DFT results

Q: What does r2SCAN give for tin lead germanide (SnPbGe2) (space group Pmn21)?
A: The mass density is 6.476 g/cm3 and the mean nearest-neighbor separation is 2.672 Å.

Task: estimate the HSE06 result for Ag1 Fe2 Sb1 Te4 (space group Ama2) (remark: not the ground state).
Answer: max. atomic spin moment m_s 3.620 μ_B

Q: What does PBEsol+DMFT give for tungsten molybdenum nitride (W3MoN4) (space group Pmm2)?
A: The largest lasting magnetic moment of any d shell in the paramagnetic regime is 0.084 μ_B, the instantaneous d-shell moment (maximum over sites) is 1.715 μ_B and the mass enhancement factor is 1.045.

Task: estimate the PET-OMat-S (machine-learned potential) result for TaRh5 (space group Cmmm).
Answer: bulk modulus B_0 242 GPa